DFT results

1. single Sn atom adsorbed at an A-type, square-microfaceted step of Cu(111): r2SCAN+rVV10 (remark: this method missed its lab check on metal adatoms) E_ad at the lower side of the step edge (isolated-atom reference, negative = stable) -4.539 eV